Simulation summary

- hydroxylated wurtzite ZnO(0001), with 5.6 bridging OH per nm², surface O atom (bonded to Zn, and to Cl of the adsorbate; accepting an H bond from O; 0.7 Å above the adsorbate-free surface's top heavy atom) beside reacted Cl2 (split into Cl (on Zn) and Cl (on O and Zn)), coverage 0.92 per nm²: r²SCAN on r²SCAN+rVV10 geometries (remark: the slab has an unscreened polarization field; other products may be lower) ground-state q<sub>Bader</sub>(O) -0.83 e
- alpha-aluminium oxide [#167], zirconium–zirconium defect pair (Zr<sub>Al</sub>–Zr<sub>Al</sub>), q = -2: DFT (r2SCAN) O Bader charge averaged over 2 atoms located 3.3 Å from the center of the defect -1.64 e, Al Bader charge averaged over 2 atoms located 3.7 Å from the center of the defect 2.51 e
- bare rutile TiO2(110), surface O atom (bonded to 2 Ti, and to Zn of the adsorbate; level with the adsorbate-free surface's top heavy atom; one of 2 alike) beside the adsorbed product of the step ZnEt2 → ZnEt* + Et*, coverage 0.87 per nm²: r²SCAN on r²SCAN+rVV10 geometries (remark: the product may have lower forms) ground-state q<sub>Bader</sub>(O) -1.13 e, O Bader charge (core-hole state, incl. hole charge) -0.74 e, spread of the O 1s initial-state shifts across like atoms (highest minus lowest) 0.12 eV
- La<sub>2</sub>O<sub>3</sub>(0001) (hexagonal, hydroxylated, 10.0 OH/nm²), surface O atom (bonded to H and 2 La, and to Zr of the adsorbate; 0.1 Å above the adsorbate-free surface's top heavy atom) beside the adsorbed product of the step O-H* + Zr(NMe2)4 → O-Zr(NMe2)3* + HNMe2, surface concentration Γ = 0.83 nm⁻²: r²SCAN on r²SCAN+rVV10 geometries (remark: one of several forms of this termination; the surface is metastable, as it has a lower form; the product may have lower forms) ground-state q<sub>Bader</sub>(O) -1.34 e
- C-type yttrium(III) oxide, vacancy–hafnium defect pair (V<sub>O</sub>–Hf<sub>Y</sub>), -1 charge state, on the yttrium site with 6 oxygen neighbors between 2.25 and 2.33 Å: DFT (r2SCAN) (remark: the vacancy's electrons may be shared out unevenly) Bader partial charge q on one oxygen atom lying 3.1 Å from the defect center -1.44 e, Bader partial charge q on one yttrium atom lying 3.2 Å from the defect center 1.82 e, Bader partial charge q on one oxygen atom lying 3.4 Å from the defect center -1.48 e, Bader partial charge q on one yttrium atom lying 3.5 Å from the defect center 2.19 e, Bader partial charge q on one oxygen atom lying 3.6 Å from the defect center -1.48 e, Bader partial charge q on one oxygen atom lying 3.7 Å from the defect center -1.48 e
- amorphous HfO<sub>2</sub> surface at a coverage of 6.7 OH per nm², surface O atom (bonded to 2 Hf, and to Ga of the adsorbate; 1.7 Å below the adsorbate-free surface's top heavy atom) beside intact adsorbed GaCl3, surface concentration Γ = 0.84 nm⁻²: r²SCAN on r²SCAN+rVV10 geometries (remark: one small patch, and a learned potential made the glass; a bond of the surface opens) ground-state q<sub>Bader</sub>(O) -1.31 e, O Bader charge (core-hole state, incl. hole charge) -0.79 e
- clean C54 TiSi<sub>2</sub>(001) surface, O atom (bonded to 2 Si and Ti of the surface) of reacted SO2 (split into 2 × O (on Si and Ti) and S (on Si and Ti)), surface concentration Γ = 0.64 nm⁻²: r²SCAN on r²SCAN+rVV10 geometries (remark: the thin slab distorts; the surface is metastable, as it has a lower form; other products may be lower) ground-state q<sub>Bader</sub>(O) -1.61 e, O Bader charge (core-hole state, incl. hole charge) -1.02 e, Bader electrons gained by the adsorbate upon core-hole creation (overestimates the charge transfer) 0.41
- β-gallia [#12], chlorine–beryllium defect pair (Cl<sub>O</sub>–Be<sub>Ga</sub>), q = +2, sites: O (3 Ga at 1.84–1.94 Å) and Ga (4 O at 1.84–1.87 Å): DFT (r2SCAN) (remark: the ground state's spin is unsure) Bader partial charge q on one oxygen atom lying 3.0 Å from the defect center -1.28 e, Bader partial charge q on one gallium atom lying 3.2 Å from the defect center 1.96 e, Bader partial charge q on one oxygen atom lying 3.3 Å from the defect center -1.29 e, Bader partial charge q on one gallium atom lying 3.4 Å from the defect center 1.94 e, Bader partial charge q on one oxygen atom lying 3.8 Å from the defect center -1.30 e, Bader partial charge q on one oxygen atom lying 3.9 Å from the defect center -1.30 e